Calculated properties

Al3Sc2SiGe (space group P-1) / r²SCAN / a: 5.222 Å / lattice constant b: 7.530 Å / cell parameter along the c axis: 7.531 Å / density ρ: 3.735 g/cm³ / mean distance to the closest neighbouring atom: 2.573 Å / minimum first-shell coordination distance d_min of Ge: 2.399 Å